DFT results

1. S substituting for Ru at the RuAl(110)/Ti-terminated TiN(111) coincidence interface, area per solute 1.64 nm², supercell with 13:21 surface cells, rotation angle 11.3°, in-plane strains in TiN of 1.7% and -1.2%: r2SCAN (remark: not checked against measurements; an idealized interface, with no sites tried inside the TiN; the conductor would break within itself first) E_seg at the TiN fracture surface vs. a bulk RuAl substitutional site (negative = bound) -4.75 eV